First-principles data

NbWCN [P3m1], (11-20) face, 8.8-Å-thick slab / PBE / mean density of states in a window of roughly ±0.2 eV centred on E<sub>F</sub>: 0.526 states/eV per atom